elementary step CCHCHC(CH)CHC* + * → CCHCHC(C)CHC* + H* on Ru(0001) by harmonic transition-state theory on optB88-vdW//rev-vdW-DF2 (remark: the same calculation in rev-vdW-DF2 missed its lab check on barriers) => log10 k$_{fwd}$ (s⁻¹) at 200 °C 11.2, log10 k$_{fwd}$ (s⁻¹) at 300 °C 11.6, log10 k$_{fwd}$ (s⁻¹) at 400 °C 12.0, log10 of the site-normalized backward rate constant in s⁻¹ at unit coverages, 300 °C 9.3